Calculated properties

PdHfSrAs2 (I-4m2), constrained to the SrHfNiAs2 lattice by HISS -> computed band gap E_g 0.5 eV